At the r2SCAN+DMFT at 600 K with no U on the anions and a fixed double counting level, Na<sub>3</sub>Co<sub>4</sub>As<sub>4</sub> (space group I-43m) (double counting: fixed, bands: r2scan, kelvin: 600, wavelength: 5000) shows a paramagnet's gap in DMFT's optics of 0.0 eV, a reflectance at 5000 nm by DMFT of 78 %, an absorption coefficient at 5000 nm by DMFT of 18.9 per μm, a weight of the conductivity under 0.5 eV by DMFT, as a share of the bands' of 105 %, a solar absorptance of a flat surface by DMFT of 46 % and a daylight transmittance of a metal's 10 nm film by DMFT of 33 %.

At the r2SCAN+DMFT at 600 K with no U on the anions and a fixed double counting level, CoFeN<sub>2</sub> (space group P-4m2) (double counting: fixed, bands: r2scan, kelvin: 600, wavelength: 5000) shows a paramagnet's gap in DMFT's optics of 0.0 eV, a reflectance at 5000 nm by DMFT of 91 %, an absorption coefficient at 5000 nm by DMFT of 40.7 per μm, a weight of the conductivity under 0.5 eV by DMFT, as a share of the bands' of 90 %, a solar absorptance of a flat surface by DMFT of 30 % and a daylight transmittance of a metal's 10 nm film by DMFT of 22 %.

According to r2SCAN+DMFT at 600 K with no U on the anions and a fixed double counting, VWO<sub>4</sub> (space group Cmmm) (double counting: fixed, bands: r2scan, kelvin: 600, wavelength: 633) (remark: as a metal, which may be false) has a paramagnet's gap in DMFT's optics of 0.0 eV, a reflectance at 633 nm by DMFT of 16 %, an absorption coefficient at 633 nm by DMFT of 18.1 per μm, a weight of the conductivity under 0.5 eV by DMFT, as a share of the bands' of 30 %, a solar absorptance of a metal's flat surface by DMFT of 74 % and a daylight transmittance of a metal's 10 nm film by DMFT of 78 %.

At the r2SCAN+DMFT at 600 K with no U on the anions level, Zn<sub>3</sub>Ti<sub>4</sub>N<sub>7</sub> (space group R3) (double counting: following, bands: r2scan, kelvin: 600, wavelength: 5000) shows a paramagnet's gap in DMFT's optics of 0.0 eV, a reflectance at 5000 nm by DMFT of 75 %, an absorption coefficient at 5000 nm by DMFT of 14.4 per μm, a weight of the conductivity under 0.5 eV by DMFT, as a share of the bands' of 90 %, a solar absorptance of a flat surface by DMFT of 77 % and a daylight transmittance of a metal's 10 nm film by DMFT of 80 %.

At the r2SCAN+DMFT at 600 K with no U on the anions level, MgTi<sub>2</sub>N<sub>3</sub> (space group C2/m) (double counting: following, bands: r2scan, kelvin: 600, wavelength: 5000) shows a paramagnet's gap in DMFT's optics of 0.0 eV, a reflectance at 5000 nm by DMFT of 94 %, an absorption coefficient at 5000 nm by DMFT of 40.9 per μm, a weight of the conductivity under 0.5 eV by DMFT, as a share of the bands' of 90 %, a solar absorptance of a flat surface by DMFT of 60 % and a daylight transmittance of a metal's 10 nm film by DMFT of 70 %.

According to r2SCAN+DMFT at 600 K with no U on the anions, Ni<sub>2</sub>GaO<sub>4</sub> (space group Imma) (double counting: following, bands: r2scan, kelvin: 600, wavelength: 5000) has a paramagnet's gap in DMFT's optics of 0.0 eV, a reflectance at 5000 nm by DMFT of 66 %, an absorption coefficient at 5000 nm by DMFT of 12.0 per μm, a weight of the conductivity under 0.5 eV by DMFT, as a share of the bands' of 24 %, a solar absorptance of a flat surface by DMFT of 80 % and a daylight transmittance of a metal's 10 nm film by DMFT of 75 %.

At the r2SCAN+DMFT at 600 K with no U on the anions and a fixed double counting level, Zn<sub>6</sub>Mn<sub>5</sub>Ge<sub>2</sub>SiN<sub>14</sub> (space group P1) (double counting: fixed, bands: r2scan, kelvin: 600, wavelength: 5000) shows a paramagnet's gap in DMFT's optics of 0.0 eV, a reflectance at 5000 nm by DMFT of 73 %, an absorption coefficient at 5000 nm by DMFT of 15.9 per μm, a weight of the conductivity under 0.5 eV by DMFT, as a share of the bands' of 93 %, a solar absorptance of a flat surface by DMFT of 66 % and a daylight transmittance of a metal's 10 nm film by DMFT of 54 %.

According to r2SCAN+DMFT at 600 K with a fixed double counting, Er<sub>4</sub>Co<sub>3</sub>B<sub>16</sub> (space group Pmm2) (double counting: fixed, bands: r2scan, kelvin: 600, wavelength: 5000) (remark: 4f levels left out) has a paramagnet's gap in DMFT's optics of 0.0 eV, a reflectance at 5000 nm by DMFT of 82 %, an absorption coefficient at 5000 nm by DMFT of 23.1 per μm, a weight of the conductivity under 0.5 eV by DMFT, as a share of the bands' of 98 %, a solar absorptance of a flat surface by DMFT of 50 % and a daylight transmittance of a metal's 10 nm film by DMFT of 30 %.